Computed values

When magnesium orthogermanate (Mg2GeO4) in No. 227 (bands: hse06, direction: fastest, kelvin: 300, field: 100, length: 50) is calculated with ensemble Monte Carlo (on r2SCAN's valleys corrected by HSE06), the mean velocity of electrons over their first 50 nm at 100 kV/cm is 1.12 10⁷ cm/s and the electron mobility along the field by Monte Carlo is 290 cm²/(V s).
We ran phonons alone in r2SCAN, at 300 K on LaPtSi2 in Cmcm and found that its mean free path of electrons at 300 K in r2SCAN is 9.4 nm.
When Cs4In2BiSb3 in No. 63 is calculated with r2SCAN+rVV10, the density is 4.93 g/cm³, the energy above competing phases is 29 meV/atom and the cohesive energy is 2.47 eV/atom.
When a (001) slab of InSb3Te6 in No. 11 is calculated with r2SCAN+rVV10, the surface energy is 0.27 J/m2.
We ran r2SCAN with the coupling to phonons on LiAl2 in No. 194 and found that its Sommerfeld coefficient γ in r2SCAN is 2.99 mJ/(mol K²).
When ScGa3S6 in No. 163 is calculated with DFT-r2SCAN, the bulk modulus is 18 GPa.
We ran r2SCAN+rVV10 on Ga2SnTe4 in No. 85 and found that its energy of formation is -0.32 eV/atom.
We ran Boltzmann equation in PET-OMat, on a structure that the potential relaxed and DFT didn't on ZnNi2SeO6 in R-3 (temperature: 300) and found that its mean lattice thermal conductivity at 300 K by the Boltzmann equation in a learned potential is 4.46 W/(m K), its lattice thermal conductivity in its best direction at 300 K by the Boltzmann equation in a learned potential is 5.75 W/(m K), its lattice thermal conductivity in its worst direction at 300 K by the Boltzmann equation in a learned potential is 1.87 W/(m K), its ratio of the best direction's lattice thermal conductivity to the worst's at 300 K by the Boltzmann equation in a learned potential is 3.07, its mean lattice thermal conductivity with one isotope of each element at 300 K by the Boltzmann equation in a learned potential is 4.53 W/(m K) and its mean width of the phonons, as a share of their frequency, at 300 K by the Boltzmann equation in a learned potential is 2.22 %.
When InPbBi in No. 186 is calculated with r2SCAN+rVV10, the energy of formation is 0.02 eV/atom.
When RbSr10SnSb9 in No. 45 (temperature: 300) is calculated with r2SCAN+rVV10, the lattice thermal conductivity along c at 300 K by the Boltzmann equation in r2SCAN is 0.42 W/(m K).
When Ta3Nb6H5O7 in No. 123 is calculated with DFT-r2SCAN, the energy of formation is -1.44 eV/atom.
When AgCu2TaS4 in No. 111 is calculated with r2SCAN+rVV10 with the gap of HSE06, with independent particles, the film's extinction coefficient k at 193 nm is 0.84 and the film's refractive index n at 193 nm is 1.98.
We ran DFT-r2SCAN on a (210) slab of tricobalt phosphide (Co3P) in No. 62 and found that its surface energy is 1.66 J/m2.
We ran DFT-HSE06 on erbium oxyselenide (Er2O2Se) in No. 164 (remark: 4f levels left out) and found that its calculated least direct gap is 3.22 eV and its calculated band gap with spin-orbit coupling is 2.97 eV.
When TlSn4 in R-3m (spin-orbit: if heavy) is calculated with Eliashberg theory (on r2SCAN's linear response, with PBEsol's spin-orbit correction), the superconducting temperature by isotropic Eliashberg theory in r2SCAN, with any correction for spin-orbit coupling is 2.7 K, the superconducting temperature by anisotropic Eliashberg theory in r2SCAN, with any correction for spin-orbit coupling is 2.8 K, the electron-phonon coupling λ in r2SCAN, with any correction for spin-orbit coupling is 0.89, the logarithmic mean energy of the phonons that couple in r2SCAN, with any correction for spin-orbit coupling is 5.3 meV, the Sommerfeld coefficient γ in r2SCAN, with any correction for spin-orbit coupling is 9.55 mJ/(mol K²) and the London penetration depth without defects in r2SCAN, with any correction for spin-orbit coupling is 81 nm.
When a (10-13) slab of ScTi2B4C in No. 194 is calculated with DFT-r2SCAN, the surface energy is 3.09 J/m2.
When Pd3PtI4Br4 in No. 4 is calculated with an optimally tuned hybrid (PBE-based), the tuned share of exact exchange at short range is 38.0 % and the spread of the Wannier function that it's tuned on is 2.35 Å².
We ran r2SCAN+rVV10 on orthorhombic BiSbSe3 in No. 62 and found that its energy of formation is -0.36 eV/atom.
We ran DFT-r2SCAN on Zr2CN in I41/amd and found that its width of the hyperbolic range of photon energy is 0.00 eV, its chroma C* is 17, its lightness L* is 56, its redness a* is 17, its yellowness b* is 3 and its least plasma energy over polarisations is 4.83 eV.
When Sr3W2O3N4 in No. 42 is calculated with rev-vdW-DF2, the net moment is 0.00 μB/atom.
We ran r2SCAN with spin-orbit coupling on RuBi2Sb2I2 in Cm and found that its spin splitting at the valence edge in r2SCAN is 99 meV, its spin splitting at the conduction edge in r2SCAN is 11 meV, its linear coefficient of the conduction edge's spin splitting in r2SCAN is 0.27 eV Å, its share of Rashba's pattern in the conduction edge's spins in r2SCAN is 96 % and its share of the conduction edge's spins on one axis in r2SCAN is 70 %.
When LuCuO3 in No. 40 is calculated with r2SCAN+U, the calculated band gap is 0.99 eV.
When MoMn3B4 in No. 36 is calculated with DFT-r2SCAN, the net moment is 0.91 μB/atom.
We ran DFT-r2SCAN on C49 titanium digermanide (spin-orbit: if heavy) and found that its logarithmic mean energy of the phonons that couple in r2SCAN, with any correction for spin-orbit coupling is 22.2 meV and its product of λ and the phonons' mean square energy in r2SCAN, with any correction for spin-orbit coupling is 141 meV².
When the (20-23) surface of AcBeSi in P63/mmc is calculated with DFT-r2SCAN, the surface energy is 1.13 J/m2.
When europium monoxide (EuO) in No. 225 is calculated with DFT-r2SCAN, the largest atomic moment is 6.65 μB, the magnetisation is 2.53 T, the size of the spin polarisation at Fermi level is 84 % and the lead of parallel spins over the best other order is 43 meV per magnetic atom. As measured, EuO (Fm-3m) has an ordered moment of 6.9 μB (rock salt, for Eu) and a saturation magnetisation of 2.41 T (extrapolated to 0 K).
When Mg6Se5S in No. 12 is calculated with DFT-r2SCAN, the energy of formation is -1.49 eV/atom.
We ran a learned potential, Reuss's bound at 300 K, on a structure that the potential relaxed and DFT didn't on CaAl4As4 in No. 164 and found that its Reuss bulk modulus at 300 K by a learned potential is 68.6 GPa.
When CuZn2Te2I in No. 156 is calculated with DFT-HSE06, the calculated band gap is 2.21 eV.
When LiCuTe in No. 120 (temperature: 600, bands: hse06, doping: 21) is calculated with Boltzmann transport with scattering in proportion to the density of states (r2SCAN's bands fitted to HSE06's, with spin-orbit coupling), the Seebeck coefficient with 10²¹ electrons per cm³ at 600 K, with scattering in proportion to the density of states is -12 μV/K and the Seebeck coefficient with 10²¹ holes per cm³ at 600 K, with scattering in proportion to the density of states is 34 μV/K.
When ReP in P-6m2 is calculated with DFT-r2SCAN, the volume is 14.2 Å³/atom.
When a (210) slab of cobalt antimony sulfide (CoSbS) in No. 198 (nonmagnetic calculation) is calculated with r2SCAN+rVV10, the surface energy is 1.28 J/m2.